Calculated properties

Formula, System, Functional, Remark, Result
monoclinic (P21/c) ZrO2 with Ca on 6.25% of the cation sites and Mo on 6.25% of the cation sites, "stress-free, one quasi-random Zr28Ca2Mo2O64 cell", r2SCAN+rVV10, -, Ca effective coordination number 6.7; average bond length lav of Ca 2.289 Å; Zr effective coordination number 6.6; average bond length lav of Zr 2.139 Å; Mo effective coordination number 6.0; average bond length lav of Mo 1.958 Å
amorphous indium gallium oxide with an atomic In:Ga ratio of 1:2, "Ga atom (neighbours O at 1.90, 1.98, 2.04 and 2.04 Å; H at 1.57 Å; nearest metal Ga at 3.12 Å; 1.57 Å from the defect) at an O vacancy holding two H (charge 0; as two H on metals; the missing O was bonded to 1 In and 2 Ga; nearest metals Ga at 2.0 Å, Ga at 2.2 Å, In at 2.3 Å, Ga at 2.8 Å and Ga at 3.5 Å)", HSE06 ΔSCF on r2SCAN geometries, not checked against measurements; a learned potential made the glass, Ga 2p XPS binding energy shift vs. the mean over Ga atoms in the defect-free film -0.60 eV